Simulation summary

Pt2Cu (Pnma) by DFT-r2SCAN → average volume per atom 14.2 Å³ per atom
Zr5GaSn3 (P6_3/mcm), Ti replacing Zr (8-fold site), 1 in 20 by DFT-PBEsol → density of electronic states g(E) within roughly 0.4 eV on either side of the Fermi level 0.635 states/eV per atom
W4CoCuAl10 (P4/mmm) by DFT-HSE06 → density of electronic states g(E) within roughly 0.4 eV on either side of the Fermi level 0.111 states/eV per atom, electron spin polarization in an energy window around EF -11.26 %, max. atomic spin moment ms 2.000 μ_B
MoPd5 (P-62m) by DFT-PBEsol (remark: without LO-TO splitting) → highest Γ-point phonon frequency 233 cm⁻¹
ZrIr2 (I4_1/amd), (001) slab, 12.3 Å film by PET-OMat-S (machine-learned potential) → surface energy σ 2.16 J/m2
YScRhPt (P4mm), neutral Pt vacancy, 32-atom cell by BEEF-vdW → density of electronic states g(E) within roughly 0.4 eV on either side of the Fermi level 0.582 states/eV per atom
Sr3Al2SnGe (Imm2), (100) surface, 4.3 Å film by DFT-r2SCAN → density of electronic states g(E) within roughly 0.2 eV on either side of the Fermi level 0.863 states/eV per atom
ZrCuSn (P-6m2), (11-20) slab, 4.4 Å film by HISS → density of electronic states g(E) within roughly 0.2 eV on either side of the Fermi level 0.569 states/eV per atom